| Formula | Space group | Theory | Formation energy [eV/atom] | lab value |
|---|---|---|---|---|
| Cs2La2S3 | P-6m2, #187 | r2SCAN+rVV10 | -1.91 | - |
| TlAgSe2 | Pna21 | r2SCAN+rVV10 | -0.21 | - |
| Ni22Ge7Se4 | Amm2, #38 | r2SCAN+rVV10 | -0.24 | - |
| KBa6CaBi3Te3 | R3, #146 | r2SCAN+rVV10 | -1.49 | - |
| CsSc18C9 | P-31m, #162 | DFT-r2SCAN | -0.48 | - |
| Pb2Ta2O7 | C2/c | r2SCAN+rVV10 | -2.52 | - |
| Hf5Ta2C6O2 | P-3m1, #164 | DFT-PBEsol | -1.37 | - |
| In2Te2S | Imm2, #44 | r2SCAN+rVV10 | -0.49 | - |
| BaRuP2O7 | P21/c | r2SCAN+rVV10 | -2.33 | - |
| La4Sb3N | I-42d, #122 | r2SCAN+rVV10 | -1.45 | - |
| CuCd2AlTe4 | I-42m | DFT-r2SCAN | -0.48 | - |
| Fe8TiO14 | R3, #146 | r2SCAN+U | -1.89 | - |
| ZnO | Immm, #71 | DFT-r2SCAN | -1.51 | ZnO (wurtzite, P63mc): formation enthalpy -83.17 kcal/mol |
| Ca2Zr3Ta4C8 | P-3m1, #164 | DFT-r2SCAN | -0.69 | - |
| Hf9Re4B | P63/mmc | DFT-r2SCAN | -0.38 | - |
| Y5Th2Ir6 | I4/mmm, #139 | DFT-r2SCAN | -0.78 | - |